{"formula": "bare TiN(100) surface", "case": "bis(cyclopentadienyl)dihydridomolybdenum adsorbed on a full inhibitor layer of acetylacetone (enol) (bound by Hacac → C5H7O2* + ½ H2; 3.4 per nm²), less one molecule per cell,, lateral cell area: 1.78 nm²", "xc": "transition-state theory on optB88-vdW//r²SCAN+rVV10", "remark": "not checked against measurements; with estimated vibrations", "Arrhenius parameter E_a of molecular desorption at 250 °C [eV]": 0.54, "lg(k_des/s⁻¹), molecular desorption, T = 150 °C": 10.6, "lg(k_des/s⁻¹), molecular desorption, T = 250 °C": 11.9, "lg(k_des/s⁻¹), molecular desorption, T = 350 °C": 12.7}
{"formula": "Mo(NMe2)4 adsorbed on bare Co(0001)", "case": "0.68 intact molecules per nm²", "xc": "r²SCAN+rVV10", "remark": "this method missed its lab check", "electronic adsorption energy ΔE_ads, exothermic negative [eV]": -2.94}
{"formula": "amorphous In-Ga-Zn oxide (In:Ga:Zn = 4:2:3)", "case": "O atom (of a hydroxyl; neighbours Zn at 1.98 Å (which has 4 O), Zn at 2.05 Å (4 O), Zn at 2.06 Å (4 O); H at 0.989 Å; 0.99 Å from the defect) at interstitial H (charge +1; as a hydroxyl; nearest metals Zn at 2.3 Å, Zn at 2.4 Å, Zn at 2.8 Å, In at 2.9 Å and Zn at 2.9 Å), 1 eV broadening, energy scale calibrated to ZnO's measured peak", "xc": "r²SCAN with half a core hole", "remark": "not checked against measurements; a learned potential made the glass", "cross-section at the top of the only O K-edge NEXAFS peak [Mb]": 1.46}
{"formula": "Si-Sn bond breaking by HF(aq) in SiGeSn modeled as a SiF3-SnH3 cluster", "case": "microsolvated by 3 extra waters, 1 mol/L etchant, associative route, not the most favorable path found", "xc": "ωB97M-V/C-PCM//B3LYP-D4", "remark": "this method missed its lab check", "Gibbs free energy of activation ΔG‡ at 25 °C for the greatest climb from the reactants or any previously reached minimum [kJ/mol]": 73.8}
{"formula": "first intermediate in the aqueous cleavage of the Si-N bond of Si(NHSiH3)F2-NHSiH3 (a cluster model of silicon nitride) by acid hydrolysis with H3O⁺", "case": "3 further explicit waters, etchant at 1 mol/L, associative path; at this point: adduct", "xc": "B3LYP-D4/C-PCM", "Si–N_LG distance (LG: leaving group) [Å]": 1.860, "new-bond length d(Si–O) [Å]": 1.725, "angle between the newly formed bond and the leaving-group bond [°]": 112}
{"formula": "InAs (indium arsenide)", "case": "arsenic-site tellurium (Te_{As}), defect charge +1, concentration 1e20 cm⁻³, carrier-phonon scattering not included", "xc": "PBEsol (partly with r²SCAN force constants) + T-matrix and Boltzmann transport", "remark": "the same calculation in r2SCAN missed its lab check on dopants that give free carriers; the host's gap nearly or wholly closes in this functional", "lattice thermal conductivity at 300 K with defect scattering from the mass difference only [W/m·K]": 18.5}
{"formula": "yttrium-doped wurtzite Al0.67Sc0.33N (16.7% of cation sites)", "case": "film orientation (0001), -2% biaxial strain, Al24Sc16Y8N48 simulation cell, one quasi-random structure", "xc": "r2SCAN", "remark": "not checked against measurements", "√(C_33^D/ρ) [km s⁻¹]": 7.94}
{"formula": "SrTiO3 (perovskite, 8 f.u. cell, 4 Ba in place of Sr)", "case": "one quasi-random cell, (001) film at +2% biaxial strain, space group Ama2, pseudocubic axes a ≤ b", "xc": "PBEsol", "remark": "not checked against measurements; for one orientation of the dopants", "unit-cell dimension a [Å]": 4.020, "b-axis lattice constant [Å]": 4.020, "c-axis length [Å]": 3.876, "volume per formula unit [Å^3]": 62.64, "average cation–anion–cation bond angle between linked octahedra [°]": 171.2}
{"formula": "beta-Si3N4 (0001) surface, 6.0 NH2/nm² + 6.0 NH/nm²", "case": "reaction N-HfCl2(NH2)* + NH3 → N-HfCl(NH2)2* + HCl (co-reactant's ligand exchange; following N-H* + HfCl4 → N-HfCl3* + HCl and then N-HfCl3* + NH3 → N-HfCl2(NH2)* + HCl; the grafted Hf is bonded to one N and three NH2 of the surface), 1.50 nm² slab cell", "xc": "rev-vdW-DF2//r²SCAN+rVV10", "remark": "not checked against measurements", "reactant adsorption energy (negative if bound) [eV]": -0.43, "overall reaction energy, from separated reactants to separated products [eV]": 1.26, "energy of the adsorbed products relative to the separated reactants, before desorption [eV]": -0.42, "E_des (product) [eV]": 1.68}
{"formula": "amorphous WO3 with 4.1 OH per nm² (a model of tungsten's native oxide)", "case": "reaction O-H* + RuO4 → O* and (RuO4·H)*, 1.46 nm² cell, gas at 10 Pa", "xc": "transition-state theory on r²SCAN+rVV10", "remark": "this method missed its lab check on sticking probabilities; one patch of a glass that a learned potential made; with estimated vibrations", "log10 A (s⁻¹), reaction from the adsorbed state, 250 °C": 11.6, "log10 of the rate constant from the adsorbed state in s⁻¹ at 250 °C": -0.2}
{"formula": "clean Mo(110)", "case": "reaction C6H17N2Si* + H2O → SiMe2(NMe2)2 + OH* at a full inhibitor layer of bis(dimethylamino)dimethylsilane (bound by SiMe2(NMe2)2 → SiC6H17N2* + ½ H2; 2.0 per nm²), in-plane cell area 1.54 nm², pressure of the gas 10 Pa", "xc": "transition-state theory on r²SCAN+rVV10", "remark": "this method missed its lab check on layers' densities and losses; includes a rearrangement of the surface", "Arrhenius activation energy for reaction from the adsorbed state (250 °C) [eV]": 0.56, "log10 A (s⁻¹), reaction from the adsorbed state, 250 °C": 13.2, "log10 of the rate constant from the adsorbed state in s⁻¹ at 250 °C": 7.8}
{"formula": "bare Cu(111)", "case": "reaction [C2H5O]* + RuCp2 → C5H5* + [C2H5O]Ru(C5H5) (RuCp2 = bis(cyclopentadienyl)ruthenium) at a full inhibitor layer of ethanol (bound by EtOH → C2H5O* + ½ H2; 4.7 per nm²), less one molecule per cell,, 1.48 nm² cell", "xc": "optB88-vdW//r²SCAN+rVV10", "remark": "not checked against measurements", "energy of the separated products relative to the separated reactants [eV]": 1.94}
{"formula": "amorphous phase of In-Ga-Zn-O with 1:3:2 cation stoichiometry", "case": "Ga atom (bonded to 4 O; 2.37 Å from the defect) at an O vacancy holding one H (charge -1; as H on metal; the missing O was bonded to 1 In, 1 Ga and 2 Zn; nearest metals Zn at 1.4 Å, Ga at 1.6 Å, Zn at 2.3 Å, In at 2.4 Å and Ga at 3.4 Å)", "xc": "HSE06 on r²SCAN geometries", "remark": "such values missed their lab check; a learned potential made the glass; it may ionize in a larger cell; metals trap two of the electrons, and in HSE06 such forms are almost never as stable as charge +1", "⁷¹Ga NMR quadrupolar coupling parameter C_Q [MHz]": -26.3}
{"formula": "dissociation step *CC(O)CHCO → *CHC(C)O + *CO on the (211) facet of Rh", "xc": "RPBE//rev-vdW-DF2", "remark": "not checked against measurements", "surface reaction energy ΔE, each adsorbate in its own cell [eV]": -1.14}
{"formula": "amorphous In-Ga-Zn oxide (In:Ga:Zn = 2:1:3)", "case": "Zn atom (bonded to 4 O; to 5 O without the defect; 2.39 Å from the defect) at an O vacancy (charge 0; the missing O was bonded to 1 In and 2 Zn; nearest metals In at 1.2 Å, Zn at 2.3 Å, Zn at 2.4 Å, In at 3.0 Å and Zn at 3.1 Å)", "xc": "r2SCAN", "remark": "not checked against measurements; a learned potential made the glass; includes a lasting rearrangement of the glass; with the core hole its sign may differ", "Zn 1s binding energy shift in the initial-state approximation, relative to the Zn mean in the pristine film [eV]": 0.34, "defect-induced initial-state shift in the Zn 1s binding energy of the same atom [eV]": 0.88}
{"formula": "InGaZnO4", "sg": "P2/m", "case": "interstitial Ga, with its cations ordered, net spin 0 μB at charge +3 and 1 μB at charge +2, in a metastable form at charge +3", "xc": "HSE06", "remark": "the same atoms are lower as another defect; one charge is never the lowest (negative U)", "mass-weighted lattice relaxation ΔQ between the +3 and +2 charge states [amu^½ Å]": 2.34, "max. atomic displacement, +3/+2 [Å]": 0.19}
{"formula": "reaction 1.321 NbSi2(s) + NbBr5(g) → 0.4643 Nb5Si3(s) + 5/4 SiBr4(g)", "xc": "RPBE//rev-vdW-DF2", "remark": "this method missed its lab check, putting depositions too far uphill", "ZPE-uncorrected reaction energy (electronic energies only) [eV]": -0.28, "reaction Gibbs energy at 200 °C with all gaseous species at partial pressures of 1 bar [eV]": -0.39, "reaction Gibbs energy at 300 °C with all gaseous species at partial pressures of 1 bar [eV]": -0.41, "reaction Gibbs energy at 400 °C with all gaseous species at partial pressures of 1 bar [eV]": -0.43}
{"formula": "the aqueous cleavage of the In-As bond of In(OH)2(H2O)-AsH2 (a cluster model of InAs) by HF2⁻", "case": "3 further explicit waters, etchant at 1 mol/L, a path on which the metal first binds the new group", "xc": "r²SCAN-D4/SMD//B3LYP-D4", "remark": "this method missed its lab check; the metal has fewer neighbors than in many solids, so may react far more easily than its film; the metal may hold too few waters; ωB97M-V's barriers on metals are below measured ones", "ΔG‡(25 °C, largest rise from reactants or any earlier minimum, incl. off-path) [kJ/mol]": 90.0, "log10 of the per-bond transition state theory rate in s⁻¹ at 25 °C in 1 M etchant": -3.0}
{"formula": "corundum (alumina)", "case": "aluminum-site vacancy (V_{Al}), charge 0, spin 3/2, about C3 symmetry, nucleus: O with 4 Al at 1.86 to 2.08 Å, 2.29 Å from the atom with the most spin, mean of 3 alike", "xc": "DD-PBE0 on HSE06 geometries", "remark": "the ground state is unsure", "a_iso(¹⁷O) [MHz]": -12.1, "uniaxial hyperfine constant b of the oxygen-17 nucleus (A∥ = a + 2b) [MHz]": -7.64, "¹⁷O quadrupolar coupling constant C_Q [MHz]": 3.33, "Voronoi atomic spin population ρ [electrons]": 0.129}
{"formula": "gas-phase dissociative electron attachment e⁻ + OMCTS → C8H23O4Si4 (SMILES [CH2][Si]1(C)O[Si](C)(C)O[Si](C)(C)O[Si](C)(C)O1) + H⁻", "case": "parent molecule: octamethylcyclotetrasiloxane", "xc": "PBE0-D3(BJ)//ωB97X-D3(BJ)", "remark": "not checked against measurements", "reaction threshold energy from thermochemistry at 0 K [eV]": 3.62}
{"formula": "clean Ru(0001)", "case": "(1,3-cyclohexadiene)(p-cymene)ruthenium adsorbed on a full inhibitor layer of acetylacetone (enol) (bound by Hacac → C5H7O2* + ½ H2; 2.5 per nm²), less one molecule per cell,, lateral cell area: 1.57 nm²", "xc": "r²SCAN+rVV10", "remark": "not checked against measurements", "molecular ΔE_ads (negative for binding) [eV]": -1.05}
{"formula": "SiOCH, modeled as methylated amorphous SiO2 with 2.8 Si-CH3 and 1.4 OH per nm²", "case": "reaction O-[C3H9Si]* + Ru(EtCp)2 → O-Ru(EtCp)* + [C3H9Si]EtCp (Ru(EtCp)2 = bis(ethylcyclopentadienyl)ruthenium) at a full inhibitor layer of (dimethylamino)trimethylsilane (bound by SiMe3(NMe2) + H* → SiC3H9* + C2H7N; 0.7 per nm²), lateral cell area: 1.45 nm²", "xc": "ωB97M-V//r²SCAN+rVV10", "remark": "not checked against measurements; one patch of a glass that a learned potential made; the slab may have a lower form", "reaction energy from the separated reactants to the adsorbed products [eV]": 2.60, "energy of the separated products relative to the separated reactants [eV]": 3.62}
{"formula": "lone W atom on a substrate-free pristine 1T-HfSe2 single layer", "xc": "rev-vdW-DF2 on r²SCAN+rVV10 geometries", "remark": "not checked against measurements", "penetration barrier through the sheet from the landing site [eV]": 1.36}
{"formula": "amorphous HfO2 with 6.7 OH per nm²", "case": "(cyclopentadienyl)tris(dimethylamido)hafnium adsorbed on a full inhibitor layer of HCOOH (bound by HCOOH + OH* → CHO2* + H2O; 6.7 per nm²), 1.19 nm² cell", "xc": "optB88-vdW//r²SCAN+rVV10", "remark": "not checked against measurements; one patch of a glass that a learned potential made", "molecular ΔE_ads (negative for binding) [eV]": -1.26}